Crystal & Space group & Method & Epitaxial strain on Ge(001) (best simple match) [%] \\
\hline
Ni$_2$MnTe$_3$ (nickel manganese telluride) & P2$_1$/m & r2SCAN meta-GGA & 4.4 \\